α-cristobalite SiO2(101) with 4.9 single silanols per nm², etch step (*NH)2(*O)SiF + HF(g) + HF(g) → (*NH)(*O)SiF2···*NH2 + HF(g) (HF adding across the Si-N back bond, with a second HF as the proton's relay; NH in place of two of the site's O neighbours), 1.63 nm² cell | r2SCAN+rVV10 (remark: not checked against measurements) | ΔE_co-ads of the two molecules prior to reaction (negative means binding): -1.14 eV | ΔE_r from isolated reactants to desorbed products: -0.39 eV | reaction energy from the separated reactants to the separated products, at the best site found: -0.61 eV | reaction energy to the adsorbed products, referenced to the separated reactants, excluding desorption: -1.07 eV